Simulation summary

LAK on r2SCAN geometries predicts that an O atom (bonded to 2 In and 2 Ga; 2.74 Å from the defect) at an O vacancy holding one H (charge -1; as H on metal; the missing O was bonded to 3 In and 1 Ga; nearest metals Zn at 1.4 Å, In at 1.8 Å, In at 2.3 Å, Ga at 3.0 Å and Ga at 3.5 Å) in low-density amorphous structure of InGaZnO4 at 5.53 grams per cubic centimetre (remark: such values missed their lab check; a learned potential made the glass; metals trap two of the electrons, and in HSE06 such forms are almost never as stable as charge +1; includes a lasting rearrangement of the glass; the sign means little, as η is near 1) has a quadrupole coupling C_Q of ¹⁷O of -3.08 MHz.